interstitial C near the interface of nitrided SiO2 on 4H-SiC(11-20), 0.9 Å into the amorphous SiO2 from interface 2, bonded to 1 N at charge +2, bonded to 1 H + 1 O + 2 Si at charge -2 by HSE06 (remark: one site in one model; one charge is only metastable; this method missed its lab check; includes rebonding) -> optical charge-transition level from charge +2 to +1, relative to the 4H-SiC VBM 1.93 eV, relaxation energy after the vertical transition from charge +2 to +1 1.95 eV, offset ΔQ of the potential energy minima in the configuration coordinate diagram, +2/+1 11.7 amu^½ Å